{"formula": "α-cristobalite SiO2(101) with 4.9 single silanols per nm²", "case": "As atom (in a molecule with no bond to the surface; bonded to 3 C) of intact adsorbed AsEt3, coverage 0.61 per nm²", "xc": "r²SCAN+rVV10", "d(As–C) [Å]": 1.97, "vertical distance above the highest heavy atom of the adsorbate-free surface [Å]": 2.2}